Computed values

1. HfZr5GaSb2 (Amm2, No. 38): r²SCAN volume 22 Å³/atom
2. Co2CuAl3 (P4/mmm, No. 123): PET-OMat-S (machine-learned potential) volume 12 Å³/atom